DFT results

Crystal  Space group  Case  Functional  Ionization energy [eV]
rhombohedral PbAt2  R-3m, rhombohedral  isolated sheet, 3 layers  TASK  6.04